Calculated properties

| Formula | Symmetry | Theory | Film's extinction coefficient k at 365 nm | Film's refractive index n at 365 nm |
|---|---|---|---|---|
| Re4IrAl2 | I4/mmm | r2SCAN, with independent particles | 3.23 | 3.55 |